formula	case	method	remark	183W isotropic hyperfine interaction at the main spin-bearing atom, charge state 0 [MHz]
interstitial H near the interface of amorphous HfO2 on monolayer WS2	0.4 Å into the monolayer WS2 from interface 2, bonded to 1 O at charge +1, bonded to 1 Hf at charge -1	HSE06+D3(BJ)	one site in one model; this method missed its lab check	40.4